| crystal | space group | case | theory | result |
|---|---|---|---|---|
| Ca6Se5S | C2/m | electrons | HSE06 + spin-orbit coupling | thermopower at 900 K for a doping level of 1e+18 cm⁻³ -631 uV/K; thermopower at 900 K for a doping level of 1e+19 cm⁻³ -433 uV/K; thermopower at 900 K for a doping level of 1e+20 cm⁻³ -240 uV/K; thermopower at 900 K for a doping level of 1e+21 cm⁻³ -80 uV/K |
| Ag2HgSiTeS3 | #8 | - | r2SCAN+rVV10 | mean on-site force constant Φ_ii of Ag 50 N/m; mean on-site force constant Φ_ii of Hg 62 N/m; mean on-site force constant Φ_ii of Si 254 N/m; mean on-site force constant Φ_ii of Te 125 N/m; mean on-site force constant Φ_ii of S 142 N/m |
| Zr4O5N2 | #108 | calculated at 600 K | r2SCAN | median phonon mean free path for heat conduction 35 nm; median phonon group velocity (heat-carrying modes) 4.4 km s⁻¹; median lifetime of the phonons responsible for heat conduction 5.2 ps |
| OsCl4 | Cmmm | - | r2SCAN+rVV10 | mean vibrational wavenumber of the Os sublattice 144 cm-1; mean vibrational wavenumber of the Cl sublattice 215 cm-1 |
| MgCd4Te5 | #160 | - | r2SCAN | refractive index for light polarized perpendicular to the c axis 2.632; refractive index for polarisation parallel to the c-axis 2.607 |
| Mg4Te3S | #25 | calculated at 300 K | r2SCAN+rVV10 | cubic force at classical thermal amplitudes (% of harmonic) 22; four-phonon percentage of the total scattering rate of heat-carrying phonons 14; Wigner coherence term as a percentage of total κ_L 1 |
| alpha-PtO2 | P-3m1 | at 300 K | r2SCAN+rVV10 | a-axis phonon thermal conductivity κ_ph 420 W/m-K; b-axis lattice thermal conductivity 420 W/m-K; c-axis phonon thermal conductivity k_ph 6.7 W/m-K |
| InAlAs2 | #160 | calculated at 600 K | r2SCAN+rVV10 | a-axis phonon thermal conductivity κ_ph 12 W/m-K; b-axis lattice thermal conductivity 12 W/m-K; c-axis phonon thermal conductivity k_ph 8.6 W/m-K |